{"formula": "Cd4SSe2Te", "sg": "Pm", "case": "-2% biaxial strain in the (001) plane", "xc": "LDA", "average volume per atom [A^3/atom]": 27.6}
{"formula": "TiSiO₄", "sg": "F-43m", "case": "at 3 GPa", "xc": "PBEsol", "ε(0)": 4.8, "lab value": "Ti0.5Si0.5O2 (alloy): static permittivity = 23 (sol-gel film calcined at 600 C, 0.5 kHz to 13 MHz, approximate)"}
{"formula": "ordered Mg₀.₃₇₅Zn₀.₆₂₅Se", "sg": "Pm", "xc": "r2SCAN", "formation energy [eV per atom]": -1.07}
{"formula": "LiPt₂Sn", "sg": "P6₃/mmc", "case": "(0001) biaxial strain, ε = +0.75%", "xc": "r2SCAN", "strain energy [meV per atom]": 1.431, "mean biaxial stress (tension positive) [GPa]": 1.670}
{"formula": "Zn₂InMn₃O₈", "sg": "R-3m", "xc": "PBE+U", "formation energy [eV per atom]": -1.90}
{"formula": "HfZr₂TiN₄", "sg": "F222", "xc": "LDA", "DOS within ~0.4 eV of E_F [states/eV per atom]": 0.363}
{"formula": "BaPbSn₂O₆", "sg": "Amm2", "xc": "HSE06@PBE", "calculated minimum direct band gap [eV]": 3.461}
{"formula": "Cs₃IBr₂", "sg": "P-6m2", "xc": "LDA", "compression modulus [GPa]": 16}